Q: What does PBE0-D3(BJ)/SMD//B3LYP-D4 give for F⁻ attack on a VO(OH)₂-OVO(OH)₂ cluster representing V₂O₅ with V–O bond rupture in aqueous medium (3 further explicit waters, etchant at 1 mol/L, an alternative to the lowest path found, a path on which the metal first binds the new group) (remark: this method missed its lab check; a structure keeps a stray imaginary mode; the metal has fewer neighbors than in many solids, so may react far more easily than its film; the metal may hold too few waters; ωB97M-V's barriers on metals are below measured ones; forms with a further bridge, which can be much lower, were left out)?
A: The Gibbs energy of activation at 25 °C taken as the largest increase from the reactants or any preceding minimum is 56.0 kJ mol⁻¹.